First-principles data

Crystal, Symmetry, System, Theory, Remark, Result
hexagonal TaN (tantalum mononitride), P-6m2, migration of the In interstitial, DFT (r2SCAN), -, Bader charge on In in the most stable configuration -0.26 e; In magnetic moment in the lowest-energy configuration 0 Bohr magnetons; ground-state relaxation volume 38.8 Å3; d_min(In-N) in the lowest-energy configuration 2.09 angstrom; d_min(In-Ta) in the lowest-energy configuration 2.36 angstrom
Al-terminated Al3Ti(110) with subsurface interstitial Si, -, "1.4 Si atoms/nm², most stable site up to 2.15 Å deep", rev-vdW-DF2, "metastable, as a structure with a displaced host atom lies over 1 eV lower", maximum host-atom displacement 1.13 angstrom; strain energy in the host matrix 2.75 eV
the transition state of the gas-phase ligand exchange Ru(CH3)Cp(CO)2 + SiH3N(CH3)2 → Ru(N(CH3)2)Cp(CO)2 + SiH3CH3, -, singlet path, ωB97X-D3(BJ), -, breaking Ru–C bond length 2.41 angstrom; Mayer bond index of the breaking Ru···C bond 0.40; breaking Si–N bond length 1.87 angstrom; Mayer bond index of the breaking Si···N bond 0.70; interatomic distance R(Ru-N) of the incipient bond 2.10 angstrom; Ru–N Mayer bond order (forming bond) 0.48
orthorhombic TiSi (titanium monosilicide), Pnma, Os_Si, DFT (r2SCAN), -, net Bader charge of osmium -2.04 e; atomic magnetic moment of osmium 0 Bohr magnetons; Ω_rel 6.4 Å3; closest Os-Si contact 2.44 angstrom; closest Os-Ti contact 2.49 angstrom
H-terminated Ge(110) (one H per top Ge atom) with 8.8 H per nm² replaced by Cl, -, 1.36 nm² cell, HSE06//r2SCAN+rVV10, r2SCAN+rVV10 missed its lab check on level shifts, VBM of the upper half of the slab vs. vacuum -6.50 eV; vacuum-referenced CBM projected on the upper half of the slab -5.08 eV
Mo(110)-(2×1) with 0.5 ML of O in threefold hollow sites, -, "N atom (in C4H10N; bonded to 2 C, and to 2 Mo of the surface) of reacted Hf(NEt2)4 (split into C12H30HfN3 (on O) and C4H10N (on Mo)), coverage 0.55 per nm²", r2SCAN+rVV10, other products may be lower, d_min(N–C) 1.49 angstrom; longest N–C bond length 1.50 angstrom; shortest N–Mo bond length to the surface 2.15 angstrom; maximum N–Mo bond distance to the substrate 2.26 angstrom; height above the topmost non-hydrogen atom of the adsorbate-free surface 0.8 angstrom
wurtzite beryllia, P6_3mc, Pt_Be, DD-RSH-CAM, -, "nearest-neighbour distance dNN of Pt (neighbour: Be), charge -4 2.16 angstrom; Δr(Pt) from the lattice site, q = -4 0.08 angstrom"
Ti5Si3, P63/mcm, Cr migration by the interstitial mechanism, PBEsol on r2SCAN geometries, not checked against measurements, "solution energy at the highest saddle point, relative to bulk Cr 2.47 eV"
diamond cubic Si, Fd-3m, "S on Si's site next to Se on Si's site, charge +1, spin 1/2, about C3v symmetry, nucleus: Si with 4 Si at 2.35 to 2.37 Å, 5.9 Å from the atom with the most spin, mean of 6 alike", hybrid DFT (HSE06), probably depends on the cell's size; sensitive to the k-mesh; the isotropic part lacks core polarization, ²⁹Si isotropic hyperfine coupling constant -11.4 MHz; ²⁹Si dipolar hyperfine coupling T (A∥ = a_iso + 2T) -0.39 MHz
argutite (germania), -, "Sc_Ge, charge 0, spin 1/2, about Cs symmetry, nucleus: O with 2 Ge at 1.82 to 1.84 Å and 1 Sc at 2.02 Å, 2.86 Å from the atom with the most spin, mean of 2 alike", DD-PBE0 on HSE06 geometries, -, a_iso(¹⁷O) -3.06 MHz; ¹⁷O anisotropic hfi parameter (A∥ − a)/2 -3.40 MHz; spin-up minus spin-down electron count in the atom's Voronoi cell 0.017 electrons
(CH3)3CNH2* dissociating to CH3C(CH2)(CH3)NH2* + H* on Ru(0001) at 1.9 chd/nm², -, "1.59 nm² cell, chd: 1,3-cyclohexadiene", harmonic transition-state theory on RPBE//rev-vdW-DF2, "any barrier to entering the layer is left out; may be too fast, as any rise to the separated fragments isn't counted", "log10(sr) at 300 °C, with sr the reactive sticking coefficient without blocking by the layer -15.1"
cubic Al4Sb3As, P-43m, "Er_Al, an ordered alloy, with the pure elements as reservoirs", rev-vdW-DF2 with HSE06 band edges, the guest's 4f shell is frozen; not checked against measurements, ΔHf (EF = E_VBM + Eg/2) 0.08 eV; preferred defect charge q with the electron chemical potential at mid-gap 0.00 e
amorphous gallium zinc oxide with an atomic Ga:Zn ratio of 5:1, -, O atom (of those within 4 Å) whose 1s level changes most at an O vacancy (charge 0), r2SCAN with half a core hole, such values missed their lab check; a learned potential made the glass; some sites include a lasting rearrangement of the glass, "photon energy at which the O K-edge absorption cross-section rises to 0.25 Mb (mean of the 7 sites where the absorber is bonded to 3 Ga, 1 eV broadening, calibrated on the experimental ZnO peak) 532.62 eV; mean E_onset at the O K edge (3 sites bonded to 3 Ga + 1 Zn, threshold 0.25 Mb, broadening 1 eV, calibrated to expt. ZnO peak) 532.40 eV; centroid of the O K-edge X-ray absorption spectrum between 528 and 548 eV, broadened by 1 eV, aligned to the experimental peak of ZnO and averaged over 32 sites 539.12 eV; min E_centroid across 32 sites for O K-edge XAS (528–548 eV, 1 eV broadening, calibrated on the measured ZnO peak) 538.59 eV; O K-edge absorption centroid (528–548 eV, 1 eV broadening, calibrated to the measured ZnO peak, maximum over 32 sites) 539.56 eV; O K-edge NEXAFS centroid variability between sites (1 SD, n = 32) 0.26 eV"
α-gallium(III) nitride, -, "S_N–Vac_Ga pair, charge 0, spin 1, about C1 symmetry, nucleus: N with 3 Ga at 1.93 to 1.94 Å, with the most spin, mean of 2 alike", hybrid DFT (HSE06), -, ¹⁴N isotropic hyperfine coupling constant 18.7 MHz; nitrogen-14 anisotropic hyperfine parameter (A∥ − a)/2 19.4 MHz; e²Qq/h (¹⁴N) 4.18 MHz; asymmetry of the EFG tensor 0.04; spin-up minus spin-down electron count in the atom's Voronoi cell 0.850 electrons; s-orbital spin population in the atom's PAW sphere 0.024 electrons
amorphous indium zinc oxide with an atomic In:Zn ratio of 1:5, -, "O atom (bonded to 1 In and 4 Zn at 2.00 to 2.17 Å), defect-free, quenched sample 3", r2SCAN with semicore states, "such values missed their lab check; a learned potential made the glass; the sign means little, as η is near 1", ¹⁷O QCC (C_Q) -2.08 MHz
InAl3As4, P-43m, "Pb on In's site, an ordered alloy", DFT (r2SCAN), -, "nearest-neighbour distance dNN of Pb (neighbour: As), charge -1 2.82 angstrom; Δr(Pb) from the lattice site, q = -1 0.05 angstrom"
atomic H on Co–Si-terminated CoSi(100) in the presence of 15.4 preadsorbed H per nm², -, 1.56 nm² cell, rev-vdW-DF2, -, total net Bader charge summed over the adsorbate atoms -0.29 e; adsorption-induced work function shift Δφ 0.01 eV; top harmonic vibrational frequency of the adsorbed species 1678 cm^-1
ZB indium(III) phosphide, -, "Be_In–Mg_In pair, charge 0, Cs symmetry, atom: the defect's Mg, with 3 P as neighbours", DFT (r2SCAN), "the defect has a further local mode, which wasn't calculated; further local modes may be missing", on-site force constant along the stiffest axis (all other atoms fixed) 8.62 eV/Å²; on-site force constant along the intermediate principal axis (all other atoms fixed) 7.60 eV/Å²; lowest eigenvalue of the single-atom Hessian (all other atoms frozen) 1.64 eV/Å²
gaseous SbCl2(SMe), -, name: dichloro(methanethiolato)antimony, binary-encounter-Bethe (BEB) theory on G0W0 levels//ωB97X-D3(BJ), this method missed its lab check, peak electron-impact TICS 18.5 Å²
cubic Cu (copper), Fm-3m, "large monolayer-high island on the (111) surface, unreconstructed, Wulff shape at 0 K from the A step (close-packed, with a square microfacet), the B step (close-packed, with a triangular microfacet) and the open step along [11-2]", DFT-PBEsol, the same calculation in r2SCAN+rVV10 missed its lab check, "ratio of total open [11-2] step length to island perimeter, L_open/L_tot 1 %"
product complex of the gas-phase protolysis MoO2(acac)2 + HCl → MoO2(acac)Cl + Hacac, -, "singlet; Hacac: acetylacetone (enol), acac: acetylacetonate", r2SCAN-D4//ωB97X-D3(BJ), not checked against measurements, ΔH(298 K) relative to separated reactants -47.7 kJ mol⁻¹
monoclinic hafnia, -, "Mg_Hf–Ti_Hf pair, charge -1, spin 1/2, about C1 symmetry, nucleus: O with 3 Hf at 2.03 to 2.16 Å, 2.9 Å from the atom with the most spin", hybrid DFT (HSE06), this charge is never the stable one, a_iso(¹⁷O) -4.15 MHz; ¹⁷O anisotropic hfi parameter (A∥ − a)/2 -4.59 MHz; eQV_zz/h at the ¹⁷O nucleus -0.97 MHz; asymmetry of the EFG tensor 0.60; spin-up minus spin-down electron count in the atom's Voronoi cell 0.025 electrons; s-orbital spin population in the atom's PAW sphere 0.001 electrons
"water-only wet etch step on an oxidized Ge nitride surface (cluster GeF3-NH2, Ge-N bond hydrolyzed)", -, "3 further explicit waters, in pure water, associative path", ωB97M-V/C-PCM//B3LYP-D4, this method missed its lab check, "free energy of the pre-reaction complex with respect to the isolated reactants at 25 °C 30.9 kJ mol⁻¹; Gibbs free energy of the first intermediate (adduct) relative to the separated reactants at 25 °C -20.1 kJ mol⁻¹; G_rel of the 2nd TS (H transfer, 25 °C, reference: reactants at infinite separation) -12.2 kJ mol⁻¹; G_rel of intermediate 2 (adduct, 25 °C, reference: reactants at infinite separation) -16.3 kJ mol⁻¹; ΔG‡ of TS3 (step with 2 H transfers) with respect to the separated reactants at 25 °C -11.2 kJ mol⁻¹; G_rel of the 3rd intermediate (adduct, T = 25 °C, zero at isolated reactants) -52.8 kJ mol⁻¹"
H₁ on the siloxane-bridged α-quartz SiO2(0001) surface, -, -, DFT-PBEsol, the same calculation in r2SCAN+rVV10 missed its lab check on barriers; the search for paths was incomplete, lowest hopping diffusion barrier 0.002 eV
HfSiO4, I41/amd, "interstitial Cu, in the growth that favours it most, with chemical potentials relative to the elements of 0 eV for Cu", r2SCAN with HSE06 band edges, a lower state may be missing; not checked against measurements, defect formation energy of the +2 charge state for EF at the valence band edge -2.27 eV; defect formation energy of the +1 charge state for EF at the valence band edge -0.19 eV; defect formation energy of the 0 charge state for EF at the valence band edge 5.92 eV; defect formation energy of the -1 charge state for EF at the valence band edge 11.07 eV; ΔHf (EF = E_VBM + Eg/2) 3.43 eV
a single F adatom on bare wurtzite ZnO(10-10), -, -, transition-state theory on PBEsol with r2SCAN+rVV10's prefactor, the same calculation in r2SCAN+rVV10 missed its lab check on barriers, adatom hop rate per path along the easy diffusion direction at 25 °C 3.7e+07 s⁻¹; adatom hop rate per path along the easy diffusion direction at 100 °C 4.5e+08 s⁻¹; adatom hop rate per path along the easy diffusion direction at 250 °C 7.5e+09 s⁻¹; adatom hop rate per path along the easy diffusion direction at 400 °C 3.6e+10 s⁻¹
trigonal SnS2 (tin(IV) sulfide), P-3m1, "1T polytype, in shear on (0001) along [1-100], other stresses relaxed", r2SCAN+rVV10, "the indices depend on the axes' setting, which may be turned 180° about c from the usual one", stored elastic energy under 1.4% shear deformation 0.1 meV atom⁻¹; stored elastic energy under 3.5% shear deformation 0.7 meV atom⁻¹; stored elastic energy under 5.2% shear deformation 1.5 meV atom⁻¹; stored elastic energy under 6.1% shear deformation 1.9 meV atom⁻¹; stored elastic energy under 7% shear deformation 2.4 meV atom⁻¹; stored elastic energy under 8% shear deformation 2.9 meV atom⁻¹
adsorbed ZnCl2 on W(110), -, -, optB88-vdW//rev-vdW-DF2, "the same calculation in rev-vdW-DF2 missed its lab check on binding energies; some starts fell apart, so it may be short-lived", "ΔG_ads (harmonic approximation, 200 °C, 10 Pa) -1.10 eV; ΔG_ads (harmonic approximation, 300 °C, 10 Pa) -0.88 eV; ΔG_ads (harmonic approximation, 400 °C, 10 Pa) -0.66 eV"
alpha-TeO2, P41212, P on O's site, DD-RSH-CAM, an unsure finite-size correction; the host's gap may be too wide; this method missed its lab check, E(+5/+3) - E_VBM 2.25 eV; E_CBM - E(+5/+3) 2.72 eV
N diffusion along the coincidence interface of Mo(110) with bcc Ta(110), -, "matched at 9:8 surface cells, rotated by 19.5°, Ta strained by 1.1% and 1.1%", DFT-PBEsol, "the same calculation in r2SCAN missed its lab check; an idealized interface; metastable, as the host can rebuild around the defect; the defect probably lies lower away from the interface; an atom of the conductor has entered the other material", ΔE(N_i) relative to the most stable N state there 0.00 eV
hexagonal Ti3SiC2 (titanium silicocarbide), P6_3/mmc, "Zn diffusing by the vacancy mechanism, on Si's site, paired with a vacancy of Si", optB86b-vdW on r2SCAN geometries, not checked against measurements, solute–vacancy binding enthalpy at 0 K (positive when the pair is bound) -0.03 eV
wurtzite aluminum nitride, P6_3mc, "S_N–Vac_N pair, in its lowest form at each charge", hybrid DFT (HSE06), not checked against measurements, "Fermi level above EV at which the stable charge state changes between +1 and 0, for a hydrostatic volume change of -1.5% 4.064 eV; Fermi level above EV at which the stable charge state changes between +1 and 0, for a hydrostatic volume change of +1.5% 4.012 eV; ε(+1/0) − E_VBM at -2% biaxial (001) strain 4.209 eV; ε(+1/0) − E_VBM at +2% biaxial (001) strain 3.818 eV; CTL (+1/0) from the valence band edge at -1% strain, [100] uniaxial loading, most favourable orientation 4.065 eV; CTL (+1/0) from the valence band edge at +1% strain, [100] uniaxial loading, most favourable orientation 3.985 eV"